DFT results

α-cristobalite SiO2(101) with 4.9 OCH3 per nm², reaction OMe* + MoCl5 → Cl* + MoCl4(OMe), 1.63 nm² cell, gas at 10 Pa
functional: transition-state theory on HSE06-D3(BJ)//r2SCAN+rVV10
remark: r2SCAN+rVV10 missed its lab check on sticking probabilities; an approximate top, which may be no true saddle; with estimated vibrations
log10 of the site-normalised net rate (s⁻¹) at 150 °C, parallel reactions not considered: -8.0
log10 of the site-normalised net rate (s⁻¹) at 250 °C, parallel reactions not considered: -6.9
log10 of the site-normalised net rate (s⁻¹) at 350 °C, parallel reactions not considered: -6.2
log10 of the site-normalised net rate (s⁻¹) at 450 °C, parallel reactions not considered: -5.6

a-HfO₂ slab with 6.7 surface OH per nm², reaction O-H* + Hf(MeCp)2Me(OMe) → O-Hf(MeCp)2Me* + MeOH (Hf(MeCp)2Me(OMe) = methoxo(methyl)bis(methylcyclopentadienyl)hafnium) at a full inhibitor layer of ethanol (bound by EtOH + OH* → C2H5O* + H2O; 5.9 per nm²), 1.19 nm² cell, gas at 10 Pa
functional: transition-state theory on HSE06-D3(BJ)//r2SCAN+rVV10
remark: not checked against measurements; a surface atom is drawn up, over an unknown barrier; an unconfirmed saddle; one patch of a glass that a learned potential made; the separated products may be too high; with estimated vibrations
log10 of the site-normalised net rate (s⁻¹) at 150 °C, parallel reactions not considered: -29.9
log10 of the site-normalised net rate (s⁻¹) at 250 °C, parallel reactions not considered: -24.9
log10 of the site-normalised net rate (s⁻¹) at 350 °C, parallel reactions not considered: -21.6

clean TiN(100), reaction MoCl5 → MoCl4* + Cl* at a full inhibitor layer of benzenethiol (bound by PhSH → C6H5S* + ½ H2; 2.8 per nm²), 1.78 nm² cell, gas at 10 Pa
functional: transition-state theory on r2SCAN+rVV10
remark: not checked against measurements; a lower path may exist; from a constrained structure, not a true saddle; the inhibitors move aside, over an unknown barrier; the rate leaves out the wait in a deeper state, so may be far too fast; the top may be a constrained point on the way into the layer; with estimated vibrations
log10 of the site-normalised net rate (s⁻¹) at 250 °C, parallel reactions not considered: -8.7
log10 of the site-normalised net rate (s⁻¹) at 400 °C, parallel reactions not considered: -3.6
log10 of the site-normalised net rate (s⁻¹) at 550 °C, parallel reactions not considered: -0.2

bare (111) face of copper, reaction C2H5S2* → C2H4S + SH* at a full inhibitor layer of 1,2-ethanedithiol (bound by ethanedithiol → C2H5S2* + ½ H2; 6.1 per nm²), 1.48 nm² cell
functional: transition-state theory on r2SCAN+rVV10
remark: this method missed its lab check on layers' densities and losses; its electronic state is in doubt; with estimated vibrations
log10 of the site-normalised net rate (s⁻¹) at 150 °C, parallel reactions not considered: -7.2
log10 of the site-normalised net rate (s⁻¹) at 250 °C, parallel reactions not considered: -3.3
log10 of the site-normalised net rate (s⁻¹) at 350 °C, parallel reactions not considered: -0.6
log10 of the site-normalised net rate (s⁻¹) at 450 °C, parallel reactions not considered: 1.3

bare (110) face of tungsten, reaction AlMe2(OiPr) → AlC4H10O* + CH3* (AlMe2(OiPr) = isopropoxodimethylaluminium) at a full inhibitor layer of butanethiol (bound by BuSH → C4H9S* + ½ H2; 6.1 per nm²), less one molecule per cell,, 1.48 nm² cell, gas at 10 Pa
functional: transition-state theory on r2SCAN+rVV10
remark: not checked against measurements; from a constrained structure, not a true saddle; the inhibitors move aside, over an unknown barrier; the product can fall back, so it assumes a further step that takes 1 s; the reference layer relaxed to a lower form; the top may be a constrained point on the way into the layer; with estimated vibrations
log10 of the site-normalised net rate (s⁻¹) at 150 °C, parallel reactions not considered: -9.1
log10 of the site-normalised net rate (s⁻¹) at 250 °C, parallel reactions not considered: -8.6
log10 of the site-normalised net rate (s⁻¹) at 350 °C, parallel reactions not considered: -9.7